Simulation summary

Task: estimate the MACE-MPA-0 (machine-learned potential) result for orthorhombic Sc3Ge4 (No. 63).
Answer: VRH shear modulus G 55.23 GPa, VRH-averaged elastic modulus E 135.0 GPa, Poisson's ratio ν_H in the Hill approximation 0.223, longitudinal wave velocity of the polycrystalline aggregate 5.416 km s⁻¹, v_t (polycrystal) 3.236 km s⁻¹ and Debye temperature Θ_D from the average sound velocity 398.6 K

Task: estimate the PET-OMat-S (machine-learned potential) result for LuScS2 (P-3m1).
Answer: VRH shear modulus G 52.45 GPa, VRH-averaged elastic modulus E 133.9 GPa, second-order elastic constant C11 150.8 GPa, second-order elastic constant C12 63.80 GPa, second-order elastic constant C13 79.44 GPa and second-order elastic constant C33 151.8 GPa